Calculations on the etch step *PH2 + *PH → *P + PH3(g) (PH3 forming from PH2 and a neighbouring PH; once the site has reacted with 3 HBr) on clean InP(110) (surface unit cell of 1.47 nm²) with rev-vdW-DF2//r2SCAN+rVV10 (remark: not checked against measurements; the initial surface may have a lower form; the reference surface relaxed to a lower form) yield an E_rxn to the adsorbed product state of 0.57 eV.

With rev-vdW-DF2, we obtain for H2O* dissociation to OH* + H* on Cl/Rh(211) with 5.6 Cl atoms/nm² (1.07 nm² surface supercell) (remark: not checked against measurements) a surface reaction energy ΔE, each adsorbate in its own cell of 0.45 eV.

Calculations on AlCl3* → AlCl2* + Cl* on θ-CuAl2(101) (Al/Cu-terminated) with rev-vdW-DF2 (remark: this method puts whole depositions too far uphill) yield a surface reaction energy ΔE, each adsorbate in its own cell of 0.02 eV.

Calculations on the reaction O-H* + InCp → O-In* + CpH (first ligand exchange) on hydroxylated rutile SnO2(110) (4.7 terminal OH nm⁻², 4.7 bridging OH nm⁻²) (surface cell area 1.29 nm²) with rev-vdW-DF2//r2SCAN+rVV10 (remark: not checked against measurements; sensitive to the slab's thickness) yield an energy of the separated products relative to the separated reactants of -0.39 eV, an energy of the adsorbed products relative to the separated reactants, before desorption of -0.79 eV and a desorption energy of the gas-phase product of 0.40 eV.

Calculations on the reaction AlCpI2* → AlI2* + (Cp)* on Al-terminated NiAl(100) with optB88-vdW//rev-vdW-DF2 (remark: this method puts whole depositions too far uphill; an adsorbate's ring lies on the surface, and has nearly left its metal; an adsorbate has partly split) yield a surface reaction energy ΔE, each adsorbate in its own cell of -0.56 eV.

With r2SCAN+rVV10, we obtain for the etch step *RuOCl + *Cl → RuOCl2(g) (the Ru is an adatom, and takes Cl from the terrace) on Ru(10-10) with 6.5 Cl/nm² on the terrace (surface unit cell of 0.92 nm²) (remark: not checked against measurements; r2SCAN+rVV10's magnetism here may be an artefact) an E_rxn to the adsorbed product state of 0.38 eV and an E(adsorbed product, lowest form found) − E(reactant state) of 0.31 eV.

With rev-vdW-DF2, we obtain for the reaction SiIOC(CH3)(CHC(CH3)(O))* → SiOC(CH3)(CHC(CH3)(O))* + I* on Sc/Si-terminated ScSi(010) (axes c < a < b) (remark: not checked against measurements) a surface reaction energy ΔE, each adsorbate in its own cell of -0.90 eV.

Calculations on the surface reaction Ta(CH3O)2(NH2)(ads) + H(ads) → Ta(CH3O)(NH2)(ads) + CH3OH(ads) on N-terminated ε-TaN(10-11) with r2SCAN+rVV10//rev-vdW-DF2 (remark: this method puts whole depositions too far uphill) yield a surface reaction energy ΔE, each adsorbate in its own cell of 1.52 eV.

With rev-vdW-DF2//r2SCAN+rVV10, we obtain for the reaction N2H4(g) + H* → N2H3* + H2(g) (exchange with a surface group; the molecule's H atom bonds to the surface group's H atom, and the rest of the molecule stays on the surface) at a surface Ga atom on otherwise clean GaN(10-10) (1.32 nm² cell) (remark: not checked against measurements) an energy of the separated products relative to the separated reactants of -0.50 eV, a reaction energy from separated reactants to separated products, best site found of -1.13 eV, an energy of the adsorbed products relative to the separated reactants, before desorption of -0.64 eV and a desorption energy of the gas-phase product of 0.14 eV.

Calculations on the reaction AsH2* → AsH* + H* (decomposition of an adsorbed fragment; the group's H moves to a surface Sb atom that is three or more bonds from its site, and its As atom bonds to a surface Ga atom that is two bonds from its site) at two bonded surface atoms (Ga-AsH2 and Sb-H) on otherwise clean GaSb(110) (1.58 nm² cell) with rev-vdW-DF2//r2SCAN+rVV10 (remark: not checked against measurements; the surface rearranged as it relaxed) yield an energy of reaction of 1.15 eV and a ΔE to the best-site product found of 0.36 eV.

With rev-vdW-DF2, we obtain for the reaction Hf(MeCp)(NH2)* → Hf(MeCp)* + NH2* on Hf/N-terminated HfN(100) (remark: this method puts whole depositions too far uphill) a surface reaction energy ΔE, each adsorbate in its own cell of 1.22 eV.

With optB88-vdW//rev-vdW-DF2, we obtain for the reaction MoH2(Cp)* → MoH2* + (Cp)* on Si-terminated Mo5Si3(110) (remark: this method puts whole depositions too far uphill) a surface reaction energy ΔE, each adsorbate in its own cell of 2.13 eV.